Computed values

| crystal | symmetry | theory | remark | highest Γ-point phonon frequency [cm⁻¹] |
|---|---|---|---|---|
| BiNaF4 | I41/amd | r²SCAN | without LO-TO splitting | 440 |